First-principles data

At the r2SCAN meta-GGA level, orthorhombic Pt₃SnBi₂ [Cmcm, No. 63] shows a states at Fermi level with spin-orbit coupling of 0.41 per eV per atom.